First-principles data

When intermetallic IrNi₄ (I4/m) is calculated with PET-OMat-S (machine-learned potential) (remark: without LO-TO splitting), the highest Γ-point phonon frequency is 254 cm^-1.
When PbSnSSe (R3m) (+2.4% equibiaxial strain in (0001), other strain components zero) is calculated with DFT (r2SCAN) (remark: doubtful: the cells may differ in a second way, such as a distortion that only some of them made, so their differences needn't come from the stated change; without LO-TO splitting), the highest Γ-point phonon frequency is 217 cm^-1.
We ran DFT (r2SCAN) on ordered Ga₀.₄Al₀.₆N (R3m) ((0001) biaxial strain, ε = -3.6%) (remark: without LO-TO splitting) and found that its highest Γ-point phonon frequency is 895 cm^-1.
We ran BEEF-vdW on ordered BaHf₀.₅Zr₀.₅O₃ (Fm3̄m) ((001) biaxial strain, ε = -1%) (remark: without LO-TO splitting) and found that its highest Γ-point phonon frequency is 797 cm^-1.
When the rhenium iron boride ReFeB₂ (Amm2) is calculated with DFT (r2SCAN) (remark: without LO-TO splitting), the highest Γ-point phonon frequency is 741 cm^-1.
When In4NP2As (R3m) is calculated with hybrid DFT (HSE06) (remark: without LO-TO splitting), the highest Γ-point phonon frequency is 514 cm^-1.
We ran DFT (PBEsol) on ordered AgTe₀.₂₅S₁.₇₅ (P1) ((001) biaxial strain, ε = +3.6%) (remark: without LO-TO splitting) and found that its highest Γ-point phonon frequency is 410 cm^-1.
When Ag₂HgGeTe₄ (I4̄2m) is calculated with DFT (r2SCAN) (remark: without LO-TO splitting), the highest Γ-point phonon frequency is 218 cm^-1.
We ran r2SCAN+D3(BJ) on ordered K₀.₅Rb₀.₅TlO (Cm) ((010) biaxial strain, ε = -0.8%) (remark: without LO-TO splitting) and found that its highest Γ-point phonon frequency is 379 cm^-1.
When intermetallic IrCu (Pm3̄m) is calculated with vdW-DF2 (remark: without LO-TO splitting), the highest Γ-point phonon frequency is 202 cm^-1.
When intermetallic YZrZn₂ (P4/mmm) is calculated with hybrid DFT (HSE06) (remark: without LO-TO splitting), the highest Γ-point phonon frequency is 169 cm^-1.
We ran HISS on the magnesium scandium selenide MgScSe₂ (R3̄m) (remark: without LO-TO splitting) and found that its highest Γ-point phonon frequency is 271 cm^-1.
When intermetallic LaPt₄Al₃ (R3̄m) is calculated with DFT (r2SCAN) (remark: without LO-TO splitting), the highest Γ-point phonon frequency is 348 cm^-1.
We ran HISS on intermetallic Pt₂CoAl₃ (P4/mmm) (uniaxially strained by +0.75% along [110]) (remark: without LO-TO splitting) and found that its highest Γ-point phonon frequency is 407 cm^-1.
When boron sulfide (Cmc2₁) (uniaxially strained by +1% along [100]) is calculated with DFT (r2SCAN) (remark: without LO-TO splitting), the highest Γ-point phonon frequency is 713 cm^-1.
When PtSSe (C2/m) ((100) biaxial strain, ε = +2.4%) is calculated with rev-vdW-DF2 (remark: without LO-TO splitting), the highest Γ-point phonon frequency is 317 cm^-1.
When ordered Hg₀.₅Mg₀.₅Se₀.₇₅Te₀.₂₅ (P4̄m2) (+1.6% equibiaxial strain in (100), other strain components zero) is calculated with hybrid DFT (HSE06) (remark: without LO-TO splitting), the highest Γ-point phonon frequency is 287 cm^-1.
We ran DFT (r2SCAN) on Nb2PtAl3 (Cmmm) (remark: without LO-TO splitting) and found that its highest Γ-point phonon frequency is 344 cm^-1.
We ran SevenNet-l3i5 (machine-learned potential) on the calcium lanthanum platinum oxide CaLa₂PtO (P4/mmm) (remark: without LO-TO splitting) and found that its highest Γ-point phonon frequency is 302 cm^-1.
When K₂PoI₆ (I4/m) is calculated with DFT (PBEsol) (remark: without LO-TO splitting), the highest Γ-point phonon frequency is 141 cm^-1.
When intermetallic TiNbMn₄ (F4̄3m) is calculated with DFT (r2SCAN) (remark: doubtful; without LO-TO splitting), the highest Γ-point phonon frequency is 384 cm^-1.
We ran DFT (r2SCAN) on Si₄GeC₃ (P4̄3m) (+1.6% equibiaxial strain in (001), other strain components zero) (remark: without LO-TO splitting) and found that its highest Γ-point phonon frequency is 645 cm^-1.
When GaAlNSb (Pmc2₁) is calculated with hybrid DFT (HSE06) (remark: without LO-TO splitting), the highest Γ-point phonon frequency is 733 cm^-1.
When intermetallic NiPt₅Cu₄Ga₂ (C2/m) is calculated with DFT (r2SCAN) (remark: without LO-TO splitting), the highest Γ-point phonon frequency is 237 cm^-1.